DFT results

We ran r2SCAN+rVV10 on monoclinic SnO(SeO₃) in Pc and found that its formation enthalpy is -1.21 eV per atom. We ran r2SCAN+rVV10 on trigonal MoAs₂Te₂(0001) surface in P3m1 and found that its surface energy per unit area is 0.15 J m-2.